DFT results

PtCaO3 in Cmcm, No. 63 (temperature: 300) was studied in Boltzmann equation in r2SCAN, where its average κL at 300 K (BTE, r2SCAN) equals 26.63 W/(m K), its minimum principal component of κph(300 K) from the BTE at the r²SCAN level equals 12.17 W/(m K), its anisotropy factor κ_lat(max)/κ_lat(min) at T = 300 K from the BTE with the r2SCAN meta-GGA equals 3.77, its average frequency-normalised phonon linewidth at 300 K (Boltzmann transport, r2SCAN) equals 0.73 % and its proportion of κL due to wave-like phonon tunnelling at 300 K (Boltzmann equation, r2SCAN) equals 0.76 %.
Within Boltzmann equation in r2SCAN+rVV10, Cs2Si2Te5 in P2_13, No. 198 (temperature: 300) is found to have an average κL at 300 K (BTE, r2SCAN) of 0.20 W/(m K), a minimum principal component of κph(300 K) from the BTE at the r²SCAN level of 0.20 W/(m K), an anisotropy factor κ_lat(max)/κ_lat(min) at T = 300 K from the BTE with the r2SCAN meta-GGA of 1.00 and a mean relative phonon linewidth at 300 K (dispersion-corrected r2SCAN) of 5.0 %.
Within Boltzmann equation in r2SCAN, calcite-type CrBO3 (temperature: 300) (remark: without scattering by spins) is found to have an average κL at 300 K (BTE, r2SCAN) of 48.98 W/(m K), a lattice thermal conductivity along the least conductive direction at 300 K (r2SCAN) of 45.5 W/(m K) and an anisotropy factor κ_lat(max)/κ_lat(min) at T = 300 K from the BTE with the r2SCAN meta-GGA of 1.12.
CdHgSe2 in P-4m2, No. 115 (temperature: 300) was studied in Boltzmann equation in r2SCAN+rVV10, where its average κL at 300 K (BTE, r2SCAN) equals 0.68 W/(m K), its minimum principal component of κph(300 K) from the BTE at the r²SCAN level equals 0.53 W/(m K), its anisotropy factor κ_lat(max)/κ_lat(min) at T = 300 K from the BTE with the r2SCAN meta-GGA equals 1.45, its mean relative phonon linewidth at 300 K (dispersion-corrected r2SCAN) equals 6.7 % and its proportion of κL due to wave-like phonon tunnelling at 300 K (Boltzmann equation, r2SCAN) equals 12.51 %.
WAl2SiON4 in P3m1, No. 156 (temperature: 300) was studied in Boltzmann equation in r2SCAN+rVV10, where its average κL at 300 K (BTE, r2SCAN) equals 144.33 W/(m K), its minimum principal component of κph(300 K) from the BTE at the r²SCAN level equals 5.95 W/(m K), its anisotropy factor κ_lat(max)/κ_lat(min) at T = 300 K from the BTE with the r2SCAN meta-GGA equals 35.91, its average frequency-normalised phonon linewidth at 300 K (Boltzmann transport, r2SCAN) equals 0.21 % and its proportion of κL due to wave-like phonon tunnelling at 300 K (Boltzmann equation, r2SCAN) equals 0.05 %.
Within Boltzmann equation in r2SCAN, Nb2Au3Cu3Se8 in R3m, No. 160 (temperature: 300) is found to have an average κL at 300 K (BTE, r2SCAN) of 0.57 W/(m K), a minimum principal component of κph(300 K) from the BTE at the r²SCAN level of 0.54 W/(m K), an anisotropy factor κ_lat(max)/κ_lat(min) at T = 300 K from the BTE with the r2SCAN meta-GGA of 1.20, an average frequency-normalised phonon linewidth at 300 K (Boltzmann transport, r2SCAN) of 4.50 % and a proportion of κL due to wave-like phonon tunnelling at 300 K (Boltzmann equation, r2SCAN) of 14.80 %.
zinc blende CdS in F-43m, No. 216 (temperature: 300) was studied in Boltzmann equation in r2SCAN, where its average κL at 300 K (BTE, r2SCAN) equals 15.02 W/(m K), its minimum principal component of κph(300 K) from the BTE at the r²SCAN level equals 15.02 W/(m K), its anisotropy factor κ_lat(max)/κ_lat(min) at T = 300 K from the BTE with the r2SCAN meta-GGA equals 1.00, its r2SCAN average phonon linewidth-to-frequency ratio at 300 K equals 0.8 % and its proportion of κL due to wave-like phonon tunnelling at 300 K (Boltzmann equation, r2SCAN) equals 0.69 %. When CdS (P63mc) is measured, the thermal conductivity is 20 W/(m K) (300 K, approximate).
Within Boltzmann equation in r2SCAN+rVV10, BiGeTe3 in Cmc21 (temperature: 300) is found to have an average κL at 300 K (BTE, r2SCAN) of 2.00 W/(m K), a minimum principal component of κph(300 K) from the BTE at the r²SCAN level of 0.80 W/(m K), an anisotropy factor κ_lat(max)/κ_lat(min) at T = 300 K from the BTE with the r2SCAN meta-GGA of 3.39, an average frequency-normalised phonon linewidth at 300 K (Boltzmann transport, r2SCAN) of 1.37 % and a proportion of κL due to wave-like phonon tunnelling at 300 K (Boltzmann equation, r2SCAN) of 4.35 %.
Within Boltzmann equation in r2SCAN, MoWTa4Eu2S12 in Amm2, No. 38 (temperature: 300) (remark: without scattering by spins) is found to have an average κL at 300 K (BTE, r2SCAN) of 8.47 W/(m K), a lattice thermal conductivity along the least conductive direction at 300 K (r2SCAN) of 2.34 W/(m K) and a κL,max/κL,min (r2SCAN, 300 K) of 5.1.
SnHfO4 in Cmmm, No. 65 (temperature: 300, grain: 20) was studied in Boltzmann equation in r2SCAN, where its average κL at 300 K (BTE, r2SCAN) equals 31.58 W/(m K), its minimum principal component of κph(300 K) from the BTE at the r²SCAN level equals 24.11 W/(m K), its anisotropy factor κ_lat(max)/κ_lat(min) at T = 300 K from the BTE with the r2SCAN meta-GGA equals 1.86, its average frequency-normalised phonon linewidth at 300 K (Boltzmann transport, r2SCAN) equals 1.04 %, its proportion of κL due to wave-like phonon tunnelling at 300 K (Boltzmann equation, r2SCAN) equals 1.05 % and its direction-averaged κL (r2SCAN, 300 K, 20 nm grains) equals 9.5 W/(m K).
Within Boltzmann equation in r2SCAN+rVV10, Zn2MgAs2 in I4_1/acd, No. 142 (temperature: 300) is found to have an average κL at 300 K (BTE, r2SCAN) of 1.70 W/(m K), a minimum principal component of κph(300 K) from the BTE at the r²SCAN level of 1.52 W/(m K), an anisotropy factor κ_lat(max)/κ_lat(min) at T = 300 K from the BTE with the r2SCAN meta-GGA of 1.18, a mean relative phonon linewidth at 300 K (dispersion-corrected r2SCAN) of 4.0 % and a proportion of κ_lat due to interband phonon tunnelling at 300 K (r2SCAN with vdW interactions) of 26 %.
In2AgLa3S8 in I-42d, No. 122 (temperature: 300) was studied in Boltzmann equation in r2SCAN, where its average κL at 300 K (BTE, r2SCAN) equals 0.58 W/(m K), its minimum principal component of κph(300 K) from the BTE at the r²SCAN level equals 0.56 W/(m K), its anisotropy factor κ_lat(max)/κ_lat(min) at T = 300 K from the BTE with the r2SCAN meta-GGA equals 1.07, its r2SCAN average phonon linewidth-to-frequency ratio at 300 K equals 5.2 % and its r2SCAN coherence fraction κC/(κP + κC) at 300 K equals 52 %.